PET-OMat-S+D3(BJ) (machine-learned potential) gives calcite-type magnesium carbonate (-4.5% uniaxial deformation along [1-100]) a strain energy per atom of 13.63 meV/atom and a longitudinal stress in uniaxial tension (+) or compression (−) of -10.09 GPa.
PET-MAD-S 1.6 (machine-learned potential) gives In2Al2N3As in Pm (-2% biaxial strain in the (001) plane) a strain energy per atom of 8.525 meV/atom and an average of the two in-plane principal stresses (tension taken as positive) of -4.572 GPa.
BEEF-vdW predicts that RuAsP in Pmn21 (+1% biaxial strain in the (001) plane) has a strain energy per atom of 3.412 meV/atom and an average of the two in-plane principal stresses (tension taken as positive) of 3.502 GPa.
GFN1-xTB (tight binding) predicts that carbon in Fd-3m, cubic (-1.5% uniaxial deformation along [110]) has a strain energy per atom of 4.808 meV/atom and a longitudinal stress in uniaxial tension (+) or compression (−) of -18.64 GPa.
DFT-LDA gives RhAl3S6 in R-3, rhombohedral (under uniaxial strain of +1.6% in the [0001] direction, other dimensions fixed) a strain energy per atom of 1.667 meV/atom and a longitudinal stress in uniaxial tension (+) or compression (−) of 1.964 GPa.
WC predicts that cubic magnesium silicide (+1.2% uniaxial deformation along [001]) has a strain energy per atom of 1.029 meV/atom and a longitudinal stress in uniaxial tension (+) or compression (−) of 1.310 GPa.
r2SCAN meta-GGA gives wurtzite cadmium selenide (shear strain of +3.38% between the [1-100] and [0001] directions) a strain energy per atom of 1.323 meV/atom and a shearing stress of 0.434 GPa.
DFT (PBEsol) gives strontium orthogermanate in Ama2, orthorhombic (under biaxial strain of -1% in the (010) plane) a strain energy per atom of 0.952 meV/atom and an average of the two in-plane principal stresses (tension taken as positive) of -1.000 GPa.
GAM gives Mg3Zn3S2Te3Se in Cm (-1% uniaxial strain along [010]) a strain energy per atom of 0.542 meV/atom and a longitudinal stress in uniaxial tension (+) or compression (−) of -0.564 GPa.
GFN1-xTB (tight binding) gives Ge2Si in Imm2, orthorhombic (-1.5% uniaxial deformation along [001]) a strain energy per atom of 1.215 meV/atom and a longitudinal stress in uniaxial tension (+) or compression (−) of -1.089 GPa.
r2SCAN meta-GGA predicts that hexagonal chromium disilicide (under biaxial strain of -1% in the (0001) plane) has a strain energy per atom of 3.500 meV/atom and an average of the two in-plane principal stresses (tension taken as positive) of -4.950 GPa.
MACE-MPA-0+D3(BJ) (machine-learned potential) gives MgZnO2 in R3m (+3.6% biaxial strain in the (10-10) plane, other dimensions held) a strain energy per atom of 26.14 meV/atom and an average of the two in-plane principal stresses (tension taken as positive) of 8.865 GPa.